First-principles data

Crystal	Space group	Case	observed	Functional	Remark	Result
rock-salt hafnium mononitride	Fm-3m, cubic	-	-	LDA+SOC	-	N(E) within ~0.2 eV of E_F 0.296 states/eV per atom; mean Fermi speed 10.89 10⁵ m/s
α-iron	-	-	ordered moment = 2.2 μB (bcc, for Fe, 0 K, neutron diffraction)	revPBE	-	N(E) within ~0.2 eV of E_F 0.991 states/eV per atom; mean Fermi speed 3.749 10⁵ m/s; spin polarisation near the Fermi level 38.45 %; maximum site-projected spin moment 2.320 μB
Co6FeMn	P4/mmm, tetragonal	-	-	optB86b-vdW	-	N(E) within ~0.2 eV of E_F 1.654 states/eV per atom; spin polarisation near the Fermi level 3.08 %; maximum site-projected spin moment 2.414 μB
rubidium	Im-3m, cubic	-	-	AM05	-	N(E) within ~0.2 eV of E_F 0.901 states/eV per atom; mean Fermi speed 7.409 10⁵ m/s
MoRu	P-3m1, trigonal	-	-	rSCAN	-	N(E) within ~0.2 eV of E_F 0.857 states/eV per atom; mean Fermi speed 4.549 10⁵ m/s
CrGe2La	Cmcm, orthorhombic	-	-	GGA-PBEsol	-	N(E) within ~0.2 eV of E_F 0.632 states/eV per atom; spin polarisation near the Fermi level -13.78 %; maximum site-projected spin moment 2.725 μB
C15 V2Zr	-	-	-	LAK	-	N(E) within ~0.2 eV of E_F 2.242 states/eV per atom
CoPdSi2	P21, monoclinic	-	-	WC	-	N(E) within ~0.2 eV of E_F 0.420 states/eV per atom
N2VZr	P4/mmm, tetragonal	-	-	DFT-LDA	-	N(E) within ~0.2 eV of E_F 0.773 states/eV per atom; mean Fermi speed 4.265 10⁵ m/s
Ag3Sb	Pmm2, orthorhombic	(100)-plane biaxial strain: -2%	-	r²SCAN	-	N(E) within ~0.2 eV of E_F 0.269 states/eV per atom; mean in-plane normal stress in the tension-positive convention -1.104 GPa
Al2Mo3Nb3	Pmm2, orthorhombic	-	-	WC	-	N(E) within ~0.2 eV of E_F 0.918 states/eV per atom
Y2NiCoO6	P-6m2	-	-	r²SCAN	not the ground state	N(E) within ~0.2 eV of E_F 0.576 states/eV per atom; spin polarisation near the Fermi level -80.27 %; maximum site-projected spin moment 1.837 μB
HfN3Ta2	P-3m1, trigonal	-	-	TPSS	-	N(E) within ~0.2 eV of E_F 0.363 states/eV per atom
AgAl	Pm-3m, cubic	-	-	SCAN	-	N(E) within ~0.2 eV of E_F 0.412 states/eV per atom; mean Fermi speed 8.629 10⁵ m/s
Al4CoPtRu2	P4/mmm, tetragonal	-	-	GGA-PBEsol	-	N(E) within ~0.2 eV of E_F 0.423 states/eV per atom
CsCl-type RuTi	-	(001)-plane biaxial strain: -1.6%	-	GGA-PBE	-	N(E) within ~0.2 eV of E_F 0.261 states/eV per atom; mean Fermi speed 7.141 10⁵ m/s; E_strained − E_unstrained 11.87 meV per atom; mean in-plane normal stress in the tension-positive convention -7.786 GPa